* AgLaCdF6 (#174): PBEsol mean electron mass 0.47 m_e
* Zr2N2O (#139): PBEsol (remark: doubtful) mean electron mass 0.32 m_e
* Re2SSeTe2 (#2): r2SCAN+D3(BJ) (remark: doubtful) mean electron mass 1.36 m_e
* WMoSeTe3 (#31): HSEsol mean electron mass 0.53 m_e